With rev-vdW-DF2, we obtain for the band of the O-H stretch of OH bonded to Ru and Si (one mode per cell) at the reacting site before the step O-Ru(C5H5)* + HCOOH → O-Ru(O2CH)* + CpH (earlier: RuCp2 binds at O-H and loses Cp as CpH) on α-cristobalite SiO2(101) slab bearing 4.9 single silanols (≡Si-OH) per square nanometer of surface (cell area 1.6 nm²) a mean length of the stretching bonds of 0.974 Å.
Calculations on Ar_{i} in In4AsP3 (P-43m, no. 215) (chemically ordered alloy) with r²SCAN+rVV10 with HSE06 band edges (remark: the carriers may be the host's own; a lower state may be missing; a charge may not be stable) yield a highest stable charge of 2 e and a lowest stable charge of 0.00 e.
With RPBE//rev-vdW-DF2, we obtain for H abstraction from NH3* forming NH2* and H* on Mo(110) functionalized with 2.3 acac per nm² (1.75 nm² cell, acac: acetylacetonate) (remark: not checked against measurements; the layer rearranges into a lower form than its reference; the layer has a lower arrangement that the search missed) a reaction energy (each species adsorbed separately) of -0.43 eV.
Calculations on the recoil ejection of InF from the surface of initially bare amorphous InGaZnO4, then modified (added HF: 7.7 per nm²) (kick along the outward normal to the group InF as a whole, which has 3 In-O and 2 In-F bonds to the surface and whose In lies 1.80 Å below the highest atom, 1.16 nm² cell at 0 K, one trajectory after a recoil of 8.361 eV, the departing fragment being the kicked atoms with any ligands that hung on them, less any that have broken away) with r²SCAN molecular dynamics (remark: may be off, as the trajectory didn't conserve energy well; a learned potential made the glass) yield a rise of the departing fragment (at 14.8 fs) of 0.50 Å, a rise of the departing fragment (at 32.8 fs) of 1.04 Å, a rise of the departing fragment (at 53.8 fs) of 1.52 Å, a rise of the departing fragment (at 83.8 fs) of 2.02 Å, a rise of the departing fragment (at 122.8 fs) of 2.51 Å and a rise of the departing fragment (at 181.3 fs) of 3.00 Å.